First-principles data

According to RPBE//r2SCAN+rVV10, the reaction N(g) → N(surface) on initially bare Ni(100), after adsorbing 8.3 N per nm² (0.96 nm² cell) (remark: r2SCAN+rVV10 missed its lab check; its electronic state is in doubt) has a mean energy of reaction for building up this coverage from zero of -5.41 eV.

At the HSE06//r2SCAN+rVV10 level, the reaction HF(g) → HF(surface, split or whole) on α-cristobalite SiO2(101) precovered with 4.9 F/nm², with a further 0.6 HF/nm² adsorbed (1.63 nm² slab cell) (remark: not checked against measurements; a rebuilt layer, which a real surface needn't reach) shows a mean energy of reaction for building up this coverage from zero of -0.31 eV.

According to RPBE//r2SCAN+rVV10, the reaction HF(g) → HF(surface, split or whole) on rearranged fluorinated (10-10)-oriented wurtzite ZnO surface with F, after adsorption of 3.0 × 10¹⁴ HF molecules/cm² (1.34 nm² slab cell) (remark: not checked against measurements; a rebuilt layer, which a real surface needn't reach) has a mean energy of reaction for building up this coverage from zero of -0.50 eV and a mean ΔE_rxn from 1.5 nm⁻² up to this coverage of -0.27 eV.

At the RPBE//r2SCAN+rVV10 level, the reaction HCl(g) → HCl(surface, split or whole) on surface formed by adsorbing HCl on bare AlN(10-10) at an areal density of 2.2 nm⁻² (0.93 nm² slab cell) (remark: not checked against measurements) shows a mean energy of reaction for building up this coverage from zero of -3.05 eV and a mean ΔE_rxn from 1.1 nm⁻² up to this coverage of -3.23 eV.

At the RPA@PBEsol//r2SCAN+rVV10 level, the reaction HBr(g) → HBr(surface, split or whole) on HBr/m-ZrO2(-111) at a coverage of 0.8 HBr per nm², starting from the clean surface (1.33 nm² slab cell) (remark: not checked against measurements) shows a mean energy of reaction for building up this coverage from zero of -2.01 eV.

According to HSE06//r2SCAN+rVV10, the reaction O(surface) + F2(g) → 2 F(surface) + 1/2 O2(g) on rearranged form of bare monoclinic HfO2(001), after replacing 8.5 O per nm² by 2 F each (1.05 nm² cell) (remark: not checked against measurements; a rebuilt layer, which a real surface needn't reach) has a mean energy of reaction for building up this coverage from zero of -5.05 eV.

According to RPBE//r2SCAN+rVV10, the reaction H(surface) + 1/2 Br2(g) → Br(surface) + 1/2 H2(g) on Si(100)-(2×1), with one H on each dimer atom, after replacing 0.8 H per nm² by Br (1.18 nm² cell) (remark: r2SCAN+rVV10 missed its lab check on metals) has a mean energy of reaction for building up this coverage from zero of -1.17 eV.

At the HSE06//r2SCAN+rVV10 level, the reaction N(surface) + 3 HF(g) → 3 F(surface) + NH3(g) on F-substituted β-Si3N4(0001) (rearranged, initially clean, 2.7 N replaced per nm², 3 F per replaced N) (1.50 nm² slab cell) (remark: not checked against measurements; a rebuilt layer, which a real surface needn't reach; its edge-sharing tetrahedra may be unusually reactive; this coverage is unstable against its neighbours, or a lower structure was missed) shows a mean energy of reaction for building up this coverage from zero of -7.26 eV and a mean ΔE_rxn from 2.0 nm⁻² up to this coverage of -2.02 eV.